## AlN, Zr_Al-V_N complex, charge -1, spin 1/2, about Cs symmetry, nucleus: N with 4 Al at 1.87 to 1.95 Å, 3.52 Å from the atom with the most spin, mean of 2 alike
r2SCAN on HSE06 geometries results
remark: in a test radical the isotropic part was over 25% off the all-electron value
¹⁴N Fermi contact hyperfine constant: 26.3 MHz
dipolar hyperfine coupling T of ¹⁴N (A∥ = A_iso + 2T): 2.56 MHz

## BN in F-43m, Mg on B's site next to Mg on B's site, charge -1, spin 1/2, about C2v symmetry, nucleus: N with 4 B at 1.55 to 1.57 Å, 5.15 Å from the atom with the most spin, mean of 2 alike
HSE results
¹⁴N Fermi contact hyperfine constant: 1.43 MHz
dipolar hyperfine coupling T of ¹⁴N (A∥ = A_iso + 2T): 0.79 MHz
e²Qq/h (¹⁴N): -0.28 MHz
η: 0.03
Voronoi atomic spin population ρ: 0.011 electrons
net s-electron spin within the atom's projector augmented-wave sphere: 0.001 electrons

## β-Si3N4 in P63/m, Pd on Si's site, charge -3, spin 1/2, about C1 symmetry, nucleus: N with 3 Si at 1.72 to 1.77 Å, 3.14 Å from the atom with the most spin
r2SCAN on HSE06 geometries results
remark: in a test radical the isotropic part was over 25% off the all-electron value
¹⁴N Fermi contact hyperfine constant: 5.82 MHz
dipolar hyperfine coupling T of ¹⁴N (A∥ = A_iso + 2T): 1.20 MHz

## GaN, Li_Ga-Mn_Ga complex, charge +1, spin 1/2, about Cs symmetry, nucleus: N with 3 Ga at 1.94 Å, 5.13 Å from the atom with the most spin
HSE results
remark: the ground state is unsure; may not be the lowest state of this charge; may be spin-contaminated
¹⁴N Fermi contact hyperfine constant: -28.5 MHz
dipolar hyperfine coupling T of ¹⁴N (A∥ = A_iso + 2T): -36.4 MHz
e²Qq/h (¹⁴N): 4.46 MHz
η: 0.01
Voronoi atomic spin population ρ: -0.791 electrons
net s-electron spin within the atom's projector augmented-wave sphere: -0.020 electrons

## theta-Al2O3, N_O-H_i complex, charge +1, spin 1/2, on the O site with 3 Al at a mean 1.79 Å, about C1 symmetry, nucleus: N with 3 Al at 1.82 to 1.91 Å, part of the defect and with the most spin
HSE results
remark: this charge is never the stable one
¹⁴N Fermi contact hyperfine constant: 24.4 MHz
dipolar hyperfine coupling T of ¹⁴N (A∥ = A_iso + 2T): 39.9 MHz
e²Qq/h (¹⁴N): 5.56 MHz
η: 0.13
Voronoi atomic spin population ρ: 0.853 electrons
net s-electron spin within the atom's projector augmented-wave sphere: 0.020 electrons

## O4SiZr in I4_1/amd, N_O-N_O complex, charge -1, spin 1/2, about C1 symmetry, nucleus: N with 1 Si at 1.66 Å and 2 Zr at 2.04 to 2.19 Å, part of the defect, 2.76 Å from the atom with the most spin
PBEsol on HSE06 geometries results
remark: this charge is never the stable one
¹⁴N Fermi contact hyperfine constant: 9.69 MHz
dipolar hyperfine coupling T of ¹⁴N (A∥ = A_iso + 2T): 9.85 MHz
e²Qq/h (¹⁴N): 1.66 MHz
Voronoi atomic spin population ρ: 0.208 electrons